a single W adatom on Zn-substituted Ru(0001) (Zn in 1/4 of the top layer) was studied in DFT-PBEsol (remark: the added element's arrangement is assumed), where its distance to the nearest Ru atom (at its lowest site) equals 2.33 Å, its height above the clean surface's outermost atom (at its lowest site) equals 1.42 Å, its Bader charge (at its lowest site) equals 0.46 e and its magnitude of its Hirshfeld spin moment (at its lowest site) equals 0.00 μB.